lutetium copper oxide LuCuO<sub>2</sub> (R-3m, #166), temperature: 600 K
functional: r2SCAN
lattice thermal conductivity along the a axis within a single 100 nm grain: 5.0 W/m·K
lattice thermal conductivity along the b axis within a single 100 nm grain: 5.0 W/m·K
κ<sub>L</sub> along c in a single 100 nm grain: 5.3 W/m·K

lutetium yttrium oxide LuY<sub>15</sub>O<sub>24</sub> (C2, #5), temperature: 300 K
functional: r2SCAN
lattice thermal conductivity along the a axis within a single 100 nm grain: 5.0 W/m·K
lattice thermal conductivity along the b axis within a single 100 nm grain: 5.3 W/m·K
κ<sub>L</sub> along c in a single 100 nm grain: 5.2 W/m·K